According to HSE06@PBE, In6Ga2Te3Se5 in Pm, monoclinic ((001) in-plane biaxial strain of +1%) has a calculated band gap of 0.39 eV. At the LDA level, SrZnF4 in P4/mmm, tetragonal shows a calculated band gap of 3.83 eV.